Task: estimate the PBE0-D3(BJ) on r2SCAN+rVV10 geometries result for the reaction C=C + H2O → C(OH)-CH of one molecule with one C=C bond in a-C:H with a hydrogen content of 36 at.% (simulation cell C96H54) (at one 1.34 Å bond picked for a low transition state, with the attacked C bonded to 3 C, and the double bond's other C to 1 H and 2 C at angles of 116° and 128° to the bond) (remark: the glass is a bond-switching model).
Answer: calculated Eg(Γ) before the molecule arrives 4.30 eV, calculated HOMO–LUMO gap of the reactant-complex cell at Γ 4.32 eV, calculated gamma-point energy gap of the simulation cell at the TS geometry 3.33 eV and calculated supercell band gap at Γ in the product state 4.29 eV

Q: What does r2SCAN+rVV10 give for layered hexagonal GaN alloyed with Ca and Si (16.7% and 16.7% of the cation sublattice, respectively), flat layers imposed (zero pressure, one Ga32Ca8Si8N48 SQS)?
A: The effective coordination number around Ga is 3.6, the average first-shell bond length of Ga is 1.958 Å, the effective coordination number around Ca is 4.7, the average first-shell bond length of Ca is 2.277 Å, the effective coordination number around Si is 3.7 and the average first-shell bond length of Si is 1.781 Å.

Task: estimate the r2SCAN+rVV10 result for the reaction Y-O + HF → Y-F + H-O of one molecule with one Y-O bond in a-Y2Si2O7 (reaction at one typical 2.44 Å bond, where the attacked Y has 7 O ligands and the departing O binds 1 Si and 2 Y at 102° and 136° to that bond) (remark: this method missed its lab check on reaction energies; a learned potential made the glass; other bonds change too; the search is unsure in glasses with a metal; the molecule falls apart with no barrier).
Answer: reaction free energy (25 °C, 1 bar of each gas) -0.15 eV, reaction free energy (400 °C, 1 bar of each gas) 0.42 eV and reaction free energy (900 °C, 1 bar of each gas) 1.16 eV

Q: What does ωB97M-V//ωB97X-D3(BJ) give for gaseous Si(NH2)(OMe)2 (name: amidodimethoxosilicon)?
A: The proportion of Si 3p character in the vertically ionised molecular orbital is 36 %, the proportion of Si 3s character in the vertically ionised molecular orbital is 25 %, the proportion of N 2p character in the vertically ionised molecular orbital is 15 %, the proportion of O 2p character in the vertically ionised molecular orbital is 12 %, the proportion of C 2p character in the vertically ionised molecular orbital is 4 % and the hole-orbital weight outside the occupied free-atom shells (vertical ionization) is 6 %.

Q: What does hybrid DFT (HSE06) give for free-standing 1T-ZrSe2 monolayer with Mo at the Zr site?
A: The thermodynamically stable charge state with the Fermi level at mid-gap is -1 e, the stable charge state, max. is 0.00 e and the most negative thermodynamically stable charge is -1 e.

Q: What does RPBE//rev-vdW-DF2 give for Ni23B6 in Fm-3m (remark: only collinear orders in a small cell were searched)?
A: The M_tot per f.u. is 2.63 μB and the largest local moment is 0.46 μB.

Q: What does hybrid DFT (HSE06) give for a substitutional fluorine atom (F_C) in C (carbon) in Fd-3m (net magnetization 1 μB (q = 0), 2 μB (q = -1)) (remark: may be a broken-symmetry spin state; such values missed their lab check)?
A: The emission bandwidth at 0 K for electron capture by a center of charge 0 is 0.16 eV and the photoluminescence linewidth at 0 K for recombination of a valence-band hole with the defect in charge state -1 is 0.17 eV.

Q: What does hybrid DFT (HSE06) give for missing O atom with N added, near the boundary of amorphous HfO2 on amorphous In2O3 (distance from interface 1 into the amorphous In2O3: 1.3 Å) (remark: one site in one model; one charge is only metastable; includes a wider rearrangement of the stack; an unsure charge correction; this method missed its lab check)?
A: The +3/+2 trap level above the valence band edge of amorphous In2O3 is 3.15 eV.

Task: estimate the RPBE + defect scattering theory result for interstitial Cl in HfAl in Cmcm (remark: not checked against measurements).
Answer: orientationally averaged specific residual resistivity (dilute limit) 28.8 μΩ cm per at.%

Q: What does r2SCAN+rVV10 give for a single Pt adatom on Cu(100) (remark: this method missed its lab check on metal adatoms)?
A: The adsorption energy relative to the free atom (negative = bound) is -5.408 eV.

Task: estimate the LAK on r2SCAN geometries result for an O atom (bonded to 3 Ga; 3.82 Å from the defect) at interstitial H (charge +1; as a hydroxyl; nearest metals Ga at 2.5 Å, Ga at 2.6 Å, Ga at 2.9 Å, Ga at 3.0 Å and Ga at 3.3 Å) in amorphous Ga2O3 (remark: such values missed their lab check; a learned potential made the glass).
Answer: ¹⁷O QCC (C_Q) 5.18 MHz

Q: What does rev-vdW-DF2 give for subsurface interstitial N under the Ni/Si-terminated NiSi(111) surface (axes b < a < c, the most weakly bound atom of an adsorbed layer of 10.4 N atoms/nm² (8 per cell), with the others left on the surface, most stable site 2.15 to 4.3 Å deep) (remark: this method missed its lab check on pure metals)?
A: The relative energy vs. surface N is 1.34 eV.

Q: What does LAK on r2SCAN geometries give for an In atom (neighbours O at 2.12, 2.16, 2.20, 2.22, 2.23 and 2.30 Å; nearest metal Zn at 2.89 Å; 4.72 Å from the defect) at an O vacancy (charge +1; the missing O was bonded to 1 In, 2 Ga and 1 Zn; nearest metals Ga at 1.8 Å, Ga at 1.9 Å, In at 2.2 Å, Zn at 2.2 Å and In at 3.7 Å) in a-In–Ga–Zn–O with cation ratio In:Ga:Zn = 2:1:1 (remark: not checked against measurements; a learned potential made the glass; the isotropic part lacks core polarization; this form is never the stable one in HSE06)?
A: The ¹¹⁵In hyperfine tensor average (Axx + Ayy + Azz)/3 is 65.8 MHz, the ¹¹⁵In hyperfine interaction along the principal axis of weakest coupling is 63.6 MHz, the intermediate-magnitude principal value of the ¹¹⁵In hyperfine tensor is 63.8 MHz and the ¹¹⁵In HFCC (largest-magnitude principal component) is 70.0 MHz.

Q: What does DFT (r2SCAN) give for InGaZnO4:Ce (R3m, 11.1% substitution on the Ga site, [Ce] = 1.4×10²¹ cm⁻³) (host crystal with unmixed Ga and Zn layers at its undoped r2SCAN lattice constants, regularly spaced neutral dopants, without spin-orbit effects) (remark: the same calculation in HSE06 missed its lab check; dopant states pin the Fermi level, so the carrier count is an estimate)?
A: The rigid-band optical mass m*_opt along c of the undoped crystal at matched electron density is 0.330 m0 and the optical effective mass perpendicular to the c axis (undoped host, rigid bands, same electron concentration) is 0.332 m0.

Q: What does PBEsol on HSE06 geometries give for a hydrogen–phosphorus defect pair (H_i–P_Si) in α-quartz silicon dioxide in P3_221 (charge +1, spin 1/2, about C1 symmetry, nucleus: Si with 4 O at 1.59 to 1.68 Å, 2.83 Å from the atom with the most spin) (remark: this charge is never the stable one; the isotropic part lacks core polarization)?
A: The isotropic part of the ²⁹Si hyperfine tensor is 2.75 MHz and the anisotropic part b of the silicon-29 hyperfine interaction (where A∥ = a + 2b) is -0.74 MHz.

Task: estimate the HSE06 on r2SCAN geometries result for an O atom (bonded to 4 Zn; 2.53 Å from the defect) at an O vacancy holding one H (charge -1; as H on metal; the missing O was bonded to 4 Zn; nearest metals Zn at 1.5 Å, Zn at 1.7 Å, In at 2.1 Å, Zn at 2.7 Å and Zn at 3.3 Å) in amorphous In-Ga-Zn oxide (In:Ga:Zn = 1:1:4) (remark: such values missed their lab check; a learned potential made the glass; it may ionize in a larger cell; metals trap two of the electrons, and in HSE06 such forms are almost never as stable as charge +1).
Answer: ¹⁷O QCC (C_Q) -1.28 MHz

Task: estimate the optB88-vdW//r2SCAN+rVV10 result for acetylacetone (enol) adsorbed on Si(100)-(2×1):H with one H per dimer atom (1.18 nm² supercell) (remark: not checked against measurements).
Answer: E_ads of the molecule (negative = bound) -0.52 eV

Q: What does harmonic transition-state theory on optB88-vdW//rev-vdW-DF2 give for the elementary step SiH4(ads) + I(ads) → SiH3(ads) + HI(ads) on the Si-terminated (10-12) surface of NbSi2 (remark: the same calculation in rev-vdW-DF2 missed its lab check on barriers; a lower path, on which other bonds change too, may exist)?
A: The 200 °C forward rate constant per site at unit coverages, log10(k/s⁻¹) is -2.5, the 300 °C forward rate constant per site at unit coverages, log10(k/s⁻¹) is 0.3, the 400 °C forward rate constant per site at unit coverages, log10(k/s⁻¹) is 2.4 and the common logarithm of the rate constant of the back reaction in s⁻¹ per site, at 300 °C and unit coverages is 9.4.

Task: estimate the DFT (LDA) result for TiO2 in the rutile structure with Sc on 2 of the Ti sites and 1 O site left vacant in 8 formula units (lowest arrangement found, (110) film clamped to the lattice of RuO2, space group Imm2, the ideal rutile cell's axes a ≤ b, single domain at 0 K and fixed strain) (remark: the same calculation in r2SCAN+rVV10 missed its lab check; for one orientation of the dopants; undoped rutile TiO2 comes out much too soft).
Answer: average static permittivity ⟨εs⟩ 32.7, out-of-plane static dielectric constant 19.2, static κ along the a axis 27.7, b-axis static dielectric constant 27.7 and static dielectric constant along c 42.9

Q: What does r2SCAN+rVV10//rev-vdW-DF2 give for the reaction 2 TiAl(s) + H2(g) → TiAl2(s) + TiH2(s) (remark: not checked against measurements)?
A: The electronic reaction energy ΔEr is -1.34 eV, the reaction free energy at 200 °C with each gas at 1 bar is -0.57 eV, the reaction free energy at 300 °C with each gas at 1 bar is -0.42 eV and the reaction free energy at 400 °C with each gas at 1 bar is -0.27 eV.

Q: What does transition-state theory on optB88-vdW//r2SCAN+rVV10 give for the reaction MoOCl4 → MoOCl3* + Cl* at a full inhibitor layer of acetylacetone (enol) (bound by Hacac → C5H7O2* + ½ H2; 3.4 per nm²), less one molecule per cell, on bare TiN(100) (1.78 nm² cell, gas at 10 Pa) (remark: not checked against measurements; from a constrained structure, not a true saddle; its electronic state is in doubt; with estimated vibrations)?
A: The log10 of the rate constant from the adsorbed state in s⁻¹ at 400 °C is 12.1, the common logarithm of the rate coefficient for the reverse process (per second) at 400 °C is 12.7 and the log10 of the one-way (forward) rate per site in s⁻¹ at 400 °C, with no reverse reaction is 4.1.

Q: What does DFT (r2SCAN) give for a cadmium atom occupying a zirconium lattice site (Cd_Zr) in m-zirconium dioxide (remark: this charge state isn't settled)?
A: The QTAIM charge of the Cd atom with the defect in the +1 charge state is 1.36 e.

Task: estimate the DFT (r2SCAN) result for Cu substituting for Al at the metastable form of the coincidence interface of RuAl(110) with O-terminated α-quartz SiO2(0001) (1 solute per 1.26 nm², 10:6 surface unit cell match, twist angle 0°, SiO2 strain 1.1% and -1%) (remark: not checked against measurements; an idealized interface, with no sites tried inside the SiO2; the partner has distorted; the clean interface may be only metastable; may not be fully relaxed; the host has moments that may be an artifact; the interface was relaxed in a higher electronic state).
Answer: E_seg at the most stable segregation site, relative to a substitutional site in bulk RuAl (negative if bound) -0.76 eV

Q: What does DFT (r2SCAN) give for an O atom (bonded to 3 In; 3.98 Å from the defect) at an O vacancy (charge +2; the missing O was bonded to 3 In and 1 Zn; nearest metals Zn at 2.1 Å, In at 2.5 Å, In at 2.8 Å, In at 2.9 Å and Zn at 3.2 Å) in a-In–Ga–Zn–O with cation ratio In:Ga:Zn = 5:1:3 (remark: not checked against measurements; a learned potential made the glass; includes a lasting rearrangement of the glass; without the cell's charged background, about 0.2 eV higher per unit of positive charge; with the core hole its sign may differ)?
A: The initial-state O 1s core-level binding energy shift relative to the O average in the defect-free film is -0.34 eV and the initial-state ΔBE(O 1s) vs. the same atom without the defect is -0.11 eV.